Calculated properties

| Crystal | Space group | Case | Functional | Result |
|---|---|---|---|---|
| Ru$_{3}$Ir$_{5}$ | I$\bar{4}$m2 | (1 1 4) face | r2SCAN | E$_{ad}$ of O using r²SCAN -0.03 eV; *CO adsorption energy ΔE from r2SCAN -2.16 eV; r2SCAN adsorption energy of O relative to that of CO 2.133 eV |
| Ca$_{3}$Pd$_{2}$ | R$\bar{3}$ | (10$\bar{1}$1) face | r2SCAN | E$_{ad}$ of O using r²SCAN -2.24 eV; *CO adsorption energy ΔE from r2SCAN -1.21 eV; r2SCAN adsorption energy of O relative to that of CO -1.032 eV |
| Fe$_{4}$Ga | I4/m | (1 2 1) face | r2SCAN | E$_{ad}$ of O using r²SCAN -1.083 eV |
| HfZrN2 | P4/mmm | (110) surface, slab: large | r2SCAN | E$_{ad}$ of O using r²SCAN -1.44 eV |
| Pd$_{2}$Se$_{3}$ | R$\bar{3}$m | (0001) face | r2SCAN | E$_{ad}$ of O using r²SCAN 2.119 eV; *OOH adsorption energy ΔE from r2SCAN 4.42 eV; r2SCAN adsorption energy of O relative to that of OOH -2.30 eV |
| FePd6Bi | Fm-3m | (111) surface | r2SCAN | E$_{ad}$ of O using r²SCAN 0.25 eV; *CO adsorption energy ΔE from r2SCAN -1.58 eV; r2SCAN adsorption energy of O relative to that of CO 1.834 eV |
| inverse Heusler Fe$_{2}$CoGa | - | (1 1 0) face | r2SCAN | E$_{ad}$ of O using r²SCAN -0.76 eV; E$_{ad}$ of C using r²SCAN 1.62 eV; r2SCAN-calculated ΔΔE_ads(C − O) 2.38 eV |
| Nb$_{4}$FeSi | P4/mcc | (2 1 1) face | r2SCAN | E$_{ad}$ of O using r²SCAN -2.953 eV |
| SrNiGe | Pnma | (0 0 1) face | r2SCAN | E$_{ad}$ of O using r²SCAN -1.24 eV; E$_{ad}$ of N using r²SCAN -0.22 eV; r2SCAN-calculated ΔΔE_ads(N − O) 1.027 eV |
| Nb3C | Pmmn | (100) surface | r2SCAN | E$_{ad}$ of O using r²SCAN -3.272 eV |
| RhSb3 | Im-3 | (100) surface | r2SCAN | E$_{ad}$ of O using r²SCAN 0.76 eV |
| Fe$_{3}$Ir | Fm$\bar{3}$m | (1 1 0) face | r2SCAN | E$_{ad}$ of O using r²SCAN -0.957 eV |
| Fe$_{13}$Ir$_{3}$ | P4/mmm | (1 1 0) face | r2SCAN | E$_{ad}$ of O using r²SCAN -1.319 eV |
| FeGa | P6/mmm | (0001) surface | r2SCAN | E$_{ad}$ of O using r²SCAN -0.929 eV |
| ordered Hf$_{0.8}$Ti$_{0.2}$N | C2/m | (3 1 $\bar{2}$) face, slab: large | r2SCAN | E$_{ad}$ of O using r²SCAN -1.548 eV |
| YCu$_{6}$O$_{8}$ | Fm$\bar{3}$m | (1 1 1) face | r2SCAN | E$_{ad}$ of O using r²SCAN 2.65 eV; *OH adsorption energy ΔE from r2SCAN 0.44 eV; r2SCAN adsorption energy of O relative to that of OH 2.22 eV |
| Fe$_{5}$CoGa$_{2}$ | Pbam | (0 4 1) face | r2SCAN | E$_{ad}$ of O using r²SCAN -0.64 eV; E$_{ad}$ of N using r²SCAN -0.29 eV; r2SCAN-calculated ΔΔE_ads(N − O) 0.359 eV |
| Hf2Ta2C3 | C2/m | - | r2SCAN | E$_{ad}$ of O using r²SCAN -3.521 eV |
| 4H-silver | - | (0001) face | r2SCAN | E$_{ad}$ of O using r²SCAN 1.915 eV; *OOH adsorption energy ΔE from r2SCAN 3.85 eV; r2SCAN adsorption energy of O relative to that of OOH -1.94 eV |
| Au2Sb3 | R-3m | (10-11) surface | r2SCAN | E$_{ad}$ of O using r²SCAN 0.679 eV; *OOH adsorption energy ΔE from r2SCAN 3.71 eV; r2SCAN adsorption energy of O relative to that of OOH -3.03 eV |
| titanium(III) sulfide (Ti$_{2}$S$_{3}$) | C2/m | (0 0 1) face, slab: large | r2SCAN | E$_{ad}$ of O using r²SCAN -1.66 eV |
| Sc$_{5}$ZrN$_{4}$ | C2/m | (1 0 0) face | r2SCAN | E$_{ad}$ of O using r²SCAN -4.30 eV |
| A-site-ordered perovskite LaCu$_{3}$Ru$_{4}$O$_{12}$ | - | (1 0 0) face | r2SCAN | E$_{ad}$ of O using r²SCAN 1.085 eV; *OOH adsorption energy ΔE from r2SCAN 2.56 eV; r2SCAN adsorption energy of O relative to that of OOH -1.47 eV |
| TaGe | P213 | (110) surface | r2SCAN | E$_{ad}$ of O using r²SCAN -1.99 eV |